Computed values

| Compound | Symmetry | Functional | Mean electron mass [m_e] |
|---|---|---|---|
| Cd3Zn3S4Te2 | P3m1, trigonal | r2SCAN | 0.15 |
| NaLi2P | R3m | PBEsol | 0.17 |